In experiments on Ag2Se (P212121), the band gap is 0.07 eV (approximate). HSE06@PBE predicts that Ag<sub>2</sub>Se in Cmcm has a calculated smallest direct gap of 1.285 eV.

DFT (PBE) gives a (11-20) slab of RbLaO<sub>2</sub> in R-3m (thickness t = 3.8 Å) a mean distance to the nearest neighbour of 2.331 Å, a distance between the film's outermost nuclei of 2.152 Å and a shortest distance between two atoms of 2.191 Å.